DFT results

crystal; symmetry; case; theory; remark; specific surface energy [J m⁻²]; measured
hexagonal antiperovskite Ba₃LiN(11-20) surface; -; -; DFT-PBE; -; 0.3; -
Ca3Au4; Immm; (101) surface; DFT-PBE; -; 0.6; -
cubic Ca₃SiO(211) surface; Pm-3m, no. 221; -; r2SCAN+rVV10; -; 1.2; -
tetragonal tungsten disilicide(103) surface; -; -; DFT-r2SCAN; -; 2.6; -
NaCl-type thorium monocarbide(100) surface; -; -; r2SCAN+rVV10; -; 1.1; -
YZrTe; P4/nmm; (110) surface; DFT-PBE; -; 1.1; -
cubic Pt₂MgSb(110) surface; Fm-3m, no. 225; -; DFT-r2SCAN; -; 0.7; -
cubic Sn₄Ir₄Sr₃(100) surface; I-43m, no. 217; -; DFT-PBE; -; 1.1; -
tetragonal PdTi(101) surface; P4/mmm, no. 123; -; r2SCAN+rVV10; -; 2.0; -
orthorhombic Ga₂Zr₂SiTe(010) surface; Cmcm, no. 63; -; r2SCAN+rVV10; -; 0.4; -
trigonal Bi₂Pb₃Au₁₂Ca(10-11) surface; P3m1, no. 156; -; DFT-r2SCAN; -; 0.7; -
α-cristobalite silicon dioxide(112) surface; -; -; r2SCAN+rVV10; -; 1.8; SiO2 (amorphous): mean surface energy 0.27 J/m² (surface enthalpy)
monoclinic RhSbF₈(001) surface; C2/m, no. 12; alternate slab termination; r2SCAN+rVV10; may be polar; 0.7; -
orthorhombic Pt₂ThK(001) surface; Pmmn, no. 59; -; DFT-r2SCAN; -; 0.1; -
monoclinic palladium diphosphide(111) surface; C2/c, no. 15; -; DFT-r2SCAN; -; 1.3; -
tetragonal Th₂AuN₂(001) surface; I4/mmm, no. 139; -; DFT-r2SCAN; -; 0.9; -